DFT results

r2SCAN meta-GGA gives the (105) surface of SmCuP2 in I4/mmm (ending in half a plane of P over Cu) a γ_surf of 1.00 J/m².
r²SCAN+U predicts that the (100) facet of Sr₂TiMoO₆ in C2/m (terminated by 2 O, with Sr₂TiMoO₂ beneath) has a γ_surf of 1.22 J/m².
r2SCAN meta-GGA predicts that the (010) facet of alpha-iron tetraphosphide (terminated by 2 P, with Fe, 2 P, 2 P, Fe, 2 P, 2 P and Fe beneath) has a γ_surf of 1.51 J/m².
r2SCAN meta-GGA gives the (101) surface of TbIr2Si2 in I4/mmm (ending in Si over Ir) a γ_surf of 2.19 J/m².
r2SCAN meta-GGA predicts that the (100) facet of B2 AuZn (terminated by a half layer of Zn, with Au beneath) has a γ_surf of 1.14 J/m².
r²SCAN+rVV10 predicts that the (001) facet of ordered Ba₃As₁.₅P₀.₅ in P2₁/c (terminated by a half layer of Ba₂As₂, with 2 Ba beneath) has a γ_surf of 0.76 J/m².
r2SCAN meta-GGA predicts that the (100) facet of Sr₂WO₅ in Pnma (terminated by 2 O, with Sr (out of SrW), O, W (out of SrW) and O beneath) has a γ_surf of 0.72 J/m².
r2SCAN meta-GGA predicts that the (101) surface of MnSn2 in I4/mcm (ending in Sn over Mn) has a γ_surf of 0.71 J/m².
r2SCAN meta-GGA predicts that the (100) facet of NiPdGe in P4/nmm (terminated by a half layer of NiPdGe, with NiPdGe beneath) has a γ_surf of 1.70 J/m².
r2SCAN meta-GGA predicts that the (100) facet of Cu₂GaF₆ in Pnnm (terminated by 2 F, with F beneath) has a γ_surf of 0.37 J/m².
r²SCAN+rVV10 gives the (101) surface of USb2O6 in C2/m (ending in O (out of SbO2) over O, SbO (out of SbO2) and U) a γ_surf of 0.65 J/m².
r²SCAN+U gives the (100) facet of cubic Rb₂KFeF₆ (terminated by a half layer of Rb, with F beneath) a γ_surf of 0.38 J/m².